GGA-PBEsol run on cubic Rb₂BiIO₆ in Fm-3m finished: effective mass of electrons = 0.29 m_0
r²SCAN run on V4ZrS5Se5 in P3m1 finished: net magnetization = 0.28 μB/atom